DFT results

[GLLB-SC] monoclinic Ge4STe3 [Pm]: electron band mass = 0.19 m_e